DFT results

According to AM05, Ta12RhAuSb2 [Pmm2] (remark: doubtful: it includes the strain energy of another functional's geometry) has a ΔE_mix vs. P-4m2 Ta6RhSb and P-4m2 Ta6AuSb of -1.718 meV/atom.